Crystal, Case, Functional, Remark, Result
pristine W(110), "trichloro(cyclopentadienyl)hafnium adsorbed on a full inhibitor layer of aniline (bound by aniline → C6H6N* + ½ H2; 2.0 per nm²), less one molecule per cell,, 10 Pa gas pressure, 1.48 nm² cell", transition-state theory on rev-vdW-DF2//r²SCAN+rVV10, not checked against measurements; with estimated vibrations, "log10 of the equilibrium fractional coverage by the intact molecule, ignoring reactions (250 °C) 0.0"
electron-attachment-induced cleavage of vapor-phase HfF3(NH3) into neutral HfF2(NH3) and the atomic fluorine anion, -, ωB97M-V//ωB97X-D3(BJ), not checked against measurements; the spin-orbit correction may lower a closed shell slightly too much, thermochemical threshold energy at 0 K 3.28 eV
hydroxylated wurtzite ZnO(0001) (5.6 bridging OH/nm²), "surface Zn atom (bonded to 4 O; 1.3 Å below the adsorbate-free surface's top heavy atom; one of 2 alike) beside intact adsorbed MeOH, at a coverage of 0.92/nm²", r²SCAN ΔSCF on r²SCAN+rVV10 geometries, "the slab has an unscreened polarization field; the slab's own field lowers the top's lines by roughly 0.2 eV against the substrate's; its calibration, in a metal, may not carry over; a bond of the surface opens", "core-level Zn 2p3/2 binding energy (from the vacuum level of the adsorbate-free surface, calibrated to one measured line) 1024.37 eV"
acid dissociation [Zn(C2O4)(H2O)4] ⇌ [Zn(C2O4)(OH)(H2O)2]⁻ + H2O + H⁺ in aqueous solution, "ligand, in any protonation state: oxalate", ωB97M-V/SMD//B3LYP-D4 with 12 explicit outer waters, this method missed its lab check; the method's mean absolute error on like measurements is 1.6 log units, pKa at 25 °C 9.4; standard Gibbs energy of reaction at 25 °C 53.6 kJ/mol
solid Ti(C11H20N3)(iPr-guan)(NMe2)2 (C11H20N3 has SMILES CC(C)(C)n1ccn(C(C)(C)C)c1=[N-]), "P212121 molecular crystal, primitive cell of 4 formula units", r²SCAN+rVV10//rev-vdW-DF2, the same calculation in rev-vdW-DF2 missed its lab check on differences between like compounds, static sublimation energy (no vibrations) 152.9 kJ/mol; sublimation enthalpy at 298 K (estimated as the static energy minus 2RT) 148.0 kJ/mol
"tricarbonyl(1,3-cyclohexadiene)ruthenium adsorbed on α-cristobalite SiO2(101) with 2.4 OSiMe3 and 2.4 OH per nm²", 0.61 intact molecules per nm², HSE06-D3//r²SCAN+rVV10, "not checked against measurements; distant slab atoms move, so it may depend on the cell's size; one of several forms of this termination", adsorption energy (negative if bound) -0.60 eV
a-In-Zn-O (cation ratio In:Zn = 2:1), "O atom (neighbours Zn at 2.02 Å (which has 4 O), Zn at 2.03 Å (4 O), In at 2.11 Å (3 O), In at 2.38 Å (6 O); 1.67 Å from the defect) at an O vacancy (charge +1; the missing O was bonded to 1 In and 3 Zn; nearest metals Zn at 1.9 Å, Zn at 2.4 Å, In at 2.4 Å, Zn at 2.5 Å and In at 3.3 Å)", LAK on r²SCAN geometries, not checked against measurements; a learned potential made the glass; this form is never the stable one in HSE06, isotropic ¹⁷O hyperfine coupling -64.7 MHz; principal ¹⁷O hyperfine value (smallest in size) -48.5 MHz; principal ¹⁷O hyperfine value (middle in size) -48.8 MHz; principal ¹⁷O hyperfine value (largest in size) -96.9 MHz
hydroxylated m-HfO2(-111) with terminal and bridging OH coverages of 2.3 and 2.3 nm⁻², "surface O atom (bonded to 2 Hf, and to Hf of the adsorbate; 0.7 Å below the adsorbate-free surface's top heavy atom) beside the adsorbed product of the step (O)2Hf(C5H5)(NMe2)* + H2O → (O)2Hf(C5H5)(OH)* + HNMe2 (earlier: HfCp(NMe2)3 binds at O-H and loses NMe2 as HNMe2, then the grafted group loses NMe2 as HNMe2 to another O-H), at a coverage of 0.76/nm²", HSE06 ΔSCF on r²SCAN+rVV10 geometries, "its lab check passed, but had no case like this; the product may have lower forms", "core-level O 1s binding energy (from the vacuum level of the adsorbate-free surface, calibrated to one measured line) 535.10 eV; core-level O 1s binding-energy shift (relative to the substrate's own line) -0.09 eV"
amorphous In-Ga-Zn oxide (In:Ga:Zn = 3:1:2), "O atom (bonded to 2 In, 1 Ga and 1 Zn; 3.84 Å from the defect) at an O vacancy (charge +2; the missing O was bonded to 3 In and 1 Ga; nearest metals Ga at 2.2 Å, In at 2.3 Å, In at 2.4 Å, In at 2.5 Å and Zn at 3.2 Å)", r²SCAN, "not checked against measurements; a learned potential made the glass; without the cell's charged background, about 0.2 eV higher per unit of positive charge; with the core hole its sign may differ", initial-state O 1s binding-energy shift (relative to its element's mean in the defect-free film) 0.34 eV; initial-state O 1s binding-energy shift (relative to the same atom without the defect) 0.56 eV
the second transition state in the aqueous cleavage of the Si-O bond of Si(OH)2F-OSi(OH)3 (a cluster model of SiO2) by water (helped by H2PO4⁻), "3 further explicit waters, etchant at 1 mol/L, associative path; at this point: 2 H transfers", ωB97M-V/SMD//B3LYP-D4, -, Si-O Wiberg bond order (bond to the leaving group) 0.65; intrinsic atomic orbital charge on the central Si 1.91 e; intrinsic atomic orbital charge on the leaving O -1.03 e
non-crystalline In–Ga–Zn oxide with [In]:[Ga]:[Zn] = 2:1:3, "O atom (neighbours Ga at 1.87 Å (which has 4 O), In at 2.15 Å (6 O), In at 2.19 Å (5 O), In at 2.62 Å (5 O); 2.85 Å from the defect) at interstitial H (charge -1; as H on metal; nearest metals In at 1.7 Å, Ga at 2.6 Å, Zn at 2.7 Å, Ga at 2.8 Å and Zn at 3.1 Å)", HSE06 on r²SCAN geometries, such values missed their lab check; a learned potential made the glass; usually not the lowest form at this charge; includes a lasting rearrangement of the glass, quadrupole coupling C_Q of ¹⁷O 4.00 MHz; field-gradient asymmetry η 0.16
splitting of chemisorbed NbCl2 into adsorbed NbCl and a chlorine adatom on Si-terminated NbSi2(10-12), -, optB88-vdW//rev-vdW-DF2, the same calculation in rev-vdW-DF2 missed its lab check; the surface itself rearranges; the saddle has no imaginary mode on a rigid slab, activation barrier from the adsorbed reactant 0.31 eV
the gas-phase dissociation BHMe → BH + CH3, -, ωB97M-V//ωB97X-D3(BJ), not checked against measurements, bond dissociation energy at 0 K 3.56 eV
CH3C(CH)CH3(ads) on Al3Ti(110) with Al termination, -, rev-vdW-DF2, -, shortest bond from adsorbate C to surface Al 1.99 Å; shortest bond from adsorbate C to surface Ti 2.52 Å; shortest bond from adsorbate H to surface Ti 2.08 Å; longest C-C bond length within the adsorbate 1.50 Å
Ti-doped polar orthorhombic Hf0.5Zr0.5O2 (Pca2₁) with Ti on 6.25% of cation sites, "film constrained in plane to the (111) net of the polar phase, biaxially strained by 0%, own lowest-energy orientation, alloy modeled by one Hf15Zr15Ti2O64 SQS", DFT-LDA, not checked against measurements, energy relative to the polar Pca21 film 0.0 meV per formula unit
non-crystalline Si3N4 with 4.3 surface NH2 and 4.3 surface NH per square nanometer, "reaction Mo(C6H6)2 → Mo(C6H6)* + C6H6 at a full inhibitor layer of acetic acid (bound by AcOH + NH2* → C2H3O2* + NH3; 4.3 per nm²), 10 Pa gas pressure, 1.16 nm² cell", transition-state theory on r²SCAN+rVV10, "not checked against measurements; a structure isn't fully relaxed; from a constrained structure, not a true saddle; its edge-sharing tetrahedra may be unusually reactive; one patch of a glass that a learned potential made; the slab has a lower form; the true top may be higher; with estimated vibrations", log10 of the reaction probability per collision (250 °C) -13.1